DFT results

When InRbSe [Cmcm] is calculated with r2SCANh, the theoretical smallest direct gap is 0.593 eV.
We ran HSE06 on Al<sub>4</sub>GaN<sub>2</sub>P<sub>3</sub> [I-4m2] (+1.6% biaxial strain in the (001) plane) and found that its theoretical smallest direct gap is 0.775 eV, its energy relative to the unstrained cell is 4.252 meV/atom and its mean in-plane stress, positive in tension is 2.678 GPa.
When ordered Sn<sub>0.125</sub>Ge<sub>0.25</sub>Si<sub>0.625</sub> [R3m] is calculated with HSEsol, the theoretical smallest direct gap is 0.859 eV.
We ran DD-RSH-CAM on PbZrO3 [P21/m] and found that its theoretical smallest direct gap is 4.656 eV.
When Pb4CdS3Se2 [I4mm] (+1.5% biaxial strain in the (110) plane) is calculated with HSE06, the theoretical smallest direct gap is 1.188 eV, the energy relative to the unstrained cell is 3.870 meV/atom and the mean in-plane stress, positive in tension is 1.457 GPa.
When BiLi<sub>2</sub>Rb<sub>4</sub>Sb [Amm2] (+3% uniaxial strain along [001]) is calculated with GW (G0W0 from r2SCAN), the theoretical smallest direct gap is 1.518 eV.
When ZrSn2SSe5 [P3m1] is calculated with LDA, the theoretical smallest direct gap is 0.803 eV.
When Cs5ClI4 [Immm] is calculated with r2SCAN, the theoretical smallest direct gap is 4.462 eV.